Simulation summary

The (001) surface of Mo2GaB2 (Pmmn) was studied in r²SCAN, where its surface energy γ equals 1.39 J m⁻².